Calculated properties

HSE06 run on Ti5MoCo4 (space group P4/mmm), -0.75% biaxial strain in the (110) plane finished: computed energy gap = 0.00 eV
PBEsol run on Li2AcAlSe3S (space group Cm) finished: computed energy gap = 2.06 eV
r2SCAN run on PdSn2 (space group Fm-3m), ε = +3% along [001], all other strain components zero finished: computed energy gap = 0.00 eV; vs experiment: unstrained PdSn2 (phase not stated): band gap = 0 eV (a metal, no gap)
HSE06 run on Ti2HfSn (space group Cmcm) finished: computed energy gap = 0.00 eV